1. AlPt in P213, freestanding (100) thin film (t = 0.73 nm), 6-atomic-layer slab, both surfaces Al/Pt-terminated and cut 0.92 Å above the next Al/Pt layer, ordered O adlayer on the top surface at 4.2 atoms/nm²: PBEsol on rescaled r2SCAN geometries (remark: not checked against measurements) adsorption energy per O atom relative to ½ O2 (negative = bound, no ZPE) -2.74 eV